Simulation summary

HfRh6Al5 (Cmmm) by r2SCAN meta-GGA → ⟨V_Bader⟩(Hf) 11.6 Å³, ⟨V_Bader⟩(Rh) 21.2 Å³, ⟨V_Bader⟩(Al) 5.7 Å³
Cr2IrC (R3m) by r2SCAN meta-GGA → ⟨V_Bader⟩(Cr) 8.6 Å³, ⟨V_Bader⟩(Ir) 17.4 Å³, ⟨V_Bader⟩(C) 8.9 Å³
BaZn4Sn3 (P4/mmm) by r2SCAN meta-GGA → ⟨V_Bader⟩(Ba) 28.0 Å³, ⟨V_Bader⟩(Zn) 19.0 Å³, ⟨V_Bader⟩(Sn) 29.5 Å³
Ba6As2NS (P21/c) by r2SCAN+rVV10 → ⟨V_Bader⟩(Ba) 31.8 Å³, ⟨V_Bader⟩(As) 47.9 Å³, ⟨V_Bader⟩(N) 20.8 Å³, ⟨V_Bader⟩(S) 34.5 Å³
KAgZnSe2 (Cmme) by r2SCAN+rVV10 → ⟨V_Bader⟩(K) 23.3 Å³, ⟨V_Bader⟩(Ag) 23.8 Å³, ⟨V_Bader⟩(Zn) 13.8 Å³, ⟨V_Bader⟩(Se) 34.7 Å³
Sc8MgC4 (C2/m) by r2SCAN meta-GGA → ⟨V_Bader⟩(Sc) 13.6 Å³, ⟨V_Bader⟩(Mg) 40.6 Å³, ⟨V_Bader⟩(C) 20.2 Å³
K3GdP2 (Ibam) by r2SCAN+rVV10 → ⟨V_Bader⟩(K) 26.2 Å³, ⟨V_Bader⟩(Gd) 20.5 Å³, ⟨V_Bader⟩(P) 53.1 Å³
Ti2CoPdCu2Al2 (P-4m2) by r2SCAN meta-GGA → ⟨V_Bader⟩(Ti) 9.9 Å³, ⟨V_Bader⟩(Co) 18.2 Å³, ⟨V_Bader⟩(Pd) 22.0 Å³, ⟨V_Bader⟩(Cu) 16.1 Å³, ⟨V_Bader⟩(Al) 8.3 Å³